First-principles data

| crystal | symmetry | case | method | remark | result |
|---|---|---|---|---|---|
| TiSi2 (titanium disilicide) | Fddd, #70 | carbon trapped by the silicon vacancy, C coordinated by 3 Si and 1 Ti, vacancy formation energy included, C referenced to diamond and removed Si to elemental Si | r2SCAN | not checked against measurements | heat of solution without zero-point correction 2.94 eV |
| TiN (titanium nitride) | Fm-3m, #225 | argon trapped by the nitrogen vacancy, Ar coordinated by 6 Ti and 12 N, vacancy formation energy included, Ar referenced to Ar gas and removed N to elemental N | RPBE on rescaled r2SCAN geometries | not checked against measurements | heat of solution without zero-point correction 10.47 eV; solution energy including r2SCAN zero-point energy 10.52 eV |
| organosilicate glass (SiCOH) with one methyl group to three Si (modelled as Si30C10O55H30) | - | one He atom, at one cell's lowest site, centred 3.09 Å from the nearest atom of the undisturbed glass, closest contact He to H 3.10 Å | PBE0-D3(BJ) on r2SCAN+rVV10 geometries | not checked against measurements; the glass is a bond-switching model | E(host + dissolved gas) − E(host) − E(free gas) -0.04 eV |
| non-crystalline AlN | - | one Ne atom, lowest-energy site in one cell, centered 2.05 Å from the nearest atom of the pristine glass, shortest contact Ne–N 2.55 Å | rev-vdW-DF2 on r2SCAN+rVV10 geometries | not checked against measurements; a learned potential made the glass; bonds of the glass change | E(host + dissolved gas) − E(host) − E(free gas) 0.74 eV |
| non-crystalline Zr2Al2O7 | - | one He atom, lowest-energy site in one cell, centered 2.54 Å from the nearest atom of the pristine glass, shortest contact He–O 2.57 Å | r2SCAN+rVV10 | not checked against measurements; a learned potential made the glass | E(host + dissolved gas) − E(host) − E(free gas) 0.16 eV; E_sol(with ZPE) − E_sol(without ZPE) 0.05 eV |
| NiSi (nickel monosilicide) | Pnma, #62 | sulfur trapped by the silicon vacancy, S coordination: 6 Ni + 2 Si, incl. E_f of the Si vacancy, μ_S from S2(g), μ_Si from elemental Si | r2SCAN+rVV10 on rescaled r2SCAN geometries | not checked against measurements | heat of solution without zero-point correction 0.33 eV; solution energy including r2SCAN zero-point energy 0.36 eV |
| Nb2N (diniobium nitride) | P-31m, #162 | Si-on-N substitution, most stable of the symmetry-inequivalent sites | RPBE on r2SCAN geometries | not checked against measurements | dissolution energy of Si with bulk Si and N2 as reference states 3.93 eV |
| ScAl | Pm-3m, #221 | oxygen trapped by the aluminum vacancy, O with 1 Al and 4 Sc neighbors, incl. Al vacancy formation, μ_O from H2O with H2 as product, μ_Al from pure Al | RPBE on rescaled r2SCAN geometries | not checked against measurements | heat of solution without zero-point correction -1.09 eV; solution energy including r2SCAN zero-point energy -1.31 eV |
| added Zr atom in a-Ta4N5 | - | seeded in the largest open-volume sites and relaxed, site-averaged | PBEsol on r2SCAN geometries | not checked against measurements; a learned potential made the glass; the glass settled further at some sites | dissolution energy relative to bulk Zr -1.76 eV |
| added W atom in a-NbN | - | seeded in the largest open-volume sites and relaxed, site-averaged | RPBE on r2SCAN geometries | not checked against measurements; a learned potential made the glass; the glass settled further at some sites | dissolution energy relative to bulk W 1.44 eV |
| added Pd atom in a-TiN | - | seeded in the largest open-volume sites and relaxed, site-averaged | RPBE on r2SCAN geometries | not checked against measurements; a learned potential made the glass; the glass settled further at some sites | dissolution energy relative to bulk Pd 0.21 eV |
| one extra Zn atom in carbon-doped silicon oxide (SiCOH) with a 1:3 methyl-to-Si ratio | - | q = +1 e, Fermi level in mid-gap, arithmetic mean over the global-minimum sites of the cells | PBEsol on r2SCAN geometries | not checked against measurements; the glass is a bond-switching model | dissolution energy relative to bulk Zn 2.61 eV; dissolution energy with respect to a free Zn atom 1.03 eV |
| Ta2N (ditantalum nitride) | P-31m, #162 | Ru interstitial | RPBE on r2SCAN geometries | not checked against measurements; a lower, disordered structure isn't counted | dissolution energy of Ru, referenced to bulk Ru 6.51 eV |
| densified a-SiO2 | - | one He atom, lowest-energy site in one cell, centered 3.02 Å from the nearest atom of the pristine glass, shortest contact He–O 3.03 Å | PBE0-D3(BJ) on r2SCAN+rVV10 geometries | not checked against measurements; the glass is a bond-switching model | E(host + dissolved gas) − E(host) − E(free gas) -0.05 eV |
| added Au atom in a-As2Se3 | - | q = -1 e, Fermi level in mid-gap, arithmetic mean over the global-minimum sites of the cells | HSE06 on r2SCAN geometries | not checked against measurements; a learned potential made the glass; the guest binds to a flaw of the glass in some cells | dissolution energy with respect to a free Au atom -2.80 eV |
| single interstitial Ru atom in a-SiBCN:H with 8% H | - | q = +4 e, Fermi level in mid-gap, arithmetic mean over the global-minimum sites of the cells | DD-PBE0 on r2SCAN geometries | not checked against measurements; the glass is a bond-switching model; the guest binds to a flaw of the glass in some cells; the glass settled further in some cells; charge or spin leaves the guest in some cells; this method may prefer other sites | dissolution energy with respect to a free Ru atom 0.08 eV |
| added K atom in a-W2N | - | seeded in the largest open-volume sites and relaxed, site-averaged | PBEsol on r2SCAN geometries | not checked against measurements; a learned potential made the glass | dissolution energy relative to bulk K 1.40 eV |
| added Cu atom in a-SrTiO3 | - | q = +2 e, Fermi level in mid-gap, arithmetic mean over the global-minimum sites of the cells | r2SCAN | not checked against measurements; a learned potential made the glass | dissolution energy relative to bulk Cu 0.71 eV; dissolution energy with respect to a free Cu atom -3.19 eV |
| one In atom dissolved in the fluorosilicate dielectric (SiOF) with 7% F | - | q = +1 e, Fermi level in mid-gap, arithmetic mean over the global-minimum sites of the cells | r2SCAN | not checked against measurements; the glass is a bond-switching model | dissolution energy relative to bulk In 0.34 eV; dissolution energy with respect to a free In atom -2.06 eV |
| Rh (rhodium) | Fm-3m, #225 | P interstitial, energetically preferred site, P with 6 neighboring Rh, referenced to P2 gas | r2SCAN+rVV10 on rescaled r2SCAN geometries | not checked against measurements | heat of solution without zero-point correction -0.28 eV; solution energy including r2SCAN zero-point energy -0.21 eV |
| Si22C22O33H66 model of organosilicate glass (SiCOH) with a methyl-to-silicon ratio of 1 | - | one HCl molecule, lowest-energy site in one cell, centered 2.17 Å from the nearest atom of the pristine glass, shortest contact H–O 1.88 Å | r2SCAN on r2SCAN+rVV10 geometries | not checked against measurements; the glass is a bond-switching model | E(host + dissolved gas) − E(host) − E(free gas) -0.12 eV |
| Re (rhenium) | P63/mmc, #194 | substitutional Ti | optB86b-vdW on r2SCAN geometries | not checked against measurements | dissolution energy of Ti, referenced to bulk Ti 0.20 eV |
| RuAl (ruthenium aluminide) | Pm-3m, #221 | Zn-on-Al substitution | PBEsol on r2SCAN geometries | not checked against measurements | E_sol(Zn), μ_Zn = E_bulk(Zn), μ_Al = E_bulk(Al) 1.63 eV |
| added Ba atom in a-Al2O3 | - | q = +2 e, Fermi level in mid-gap, arithmetic mean over the global-minimum sites of the cells | PBEsol on r2SCAN geometries | not checked against measurements; a learned potential made the glass; the glass settled further in some cells | dissolution energy relative to bulk Ba -2.65 eV; dissolution energy with respect to a free Ba atom -4.76 eV |
| Ta4N5 | I4/m, #87 | Co-on-Ta substitution, chemical potentials bounded by the elemental phases or spontaneous vacancy formation, competing compounds not considered | RPBE on r2SCAN geometries | not checked against measurements | heat of solution of bulk cobalt at the Ta-rich limit 2.88 eV; heat of solution of bulk cobalt at the N-rich limit 1.11 eV |
| NiAl (nickel monoaluminide) | Pm-3m, #221 | phosphorus trapped by the aluminum vacancy, P coordination: 8 Ni + 6 Al, incl. E_f of the Al vacancy, μ_P from P2(g), μ_Al from elemental Al | RPBE on rescaled r2SCAN geometries | not checked against measurements | heat of solution without zero-point correction 0.44 eV; solution energy including r2SCAN zero-point energy 0.46 eV |
| NbN | P-6m2 | Ru on Nb's site | optB86b-vdW on r2SCAN geometries | not checked against measurements | E_sol(Ru), μ_Ru = E_bulk(Ru), μ_Nb = E_bulk(Nb) 3.71 eV |
| added P atom in a-Ti37Al27C36 | - | seeded in the largest open-volume sites and relaxed, site-averaged | r2SCAN | not checked against measurements; a learned potential made the glass | dissolution energy relative to bulk P -0.56 eV |
| TaN (tantalum nitride) | P-62m, #189 | chlorine trapped by the tantalum vacancy, most stable of the nonequivalent Ta vacancy sites, Cl with 1 Ta and 6 N neighbors, including vacancy formation, Cl uptake from HCl with H2 evolution, Ta chemical potential set by pure Ta | RPBE on rescaled r2SCAN geometries | not checked against measurements | heat of solution without zero-point correction 6.83 eV; solution energy including r2SCAN zero-point energy 6.84 eV |
| amorphous Si4O5N2 | - | one Ar atom, at one cell's lowest site, centred 2.71 Å from the nearest atom of the undisturbed glass, closest contact Ar to O 2.85 Å | r2SCAN+rVV10 | not checked against measurements; a learned potential made the glass | E(host + dissolved gas) − E(host) − E(free gas) -0.03 eV; E_sol(with ZPE) − E_sol(without ZPE) 0.02 eV |
| CoSi2 | Fm-3m | Ge on Co's site | r2SCAN | not checked against measurements | E_sol(Ge), μ_Ge = E_bulk(Ge), μ_Co = E_bulk(Co) 2.26 eV |
| TiAl (titanium aluminide) | P4/mmm, #123 | sulfur trapped by the aluminum vacancy, S coordination: 8 Ti + 4 Al, incl. E_f of the Al vacancy, μ_S from S2(g), μ_Al from elemental Al | RPBE on rescaled r2SCAN geometries | not checked against measurements; run without spin, though r2SCAN would give the crystal moments | heat of solution without zero-point correction -0.01 eV; solution energy including r2SCAN zero-point energy -0.01 eV |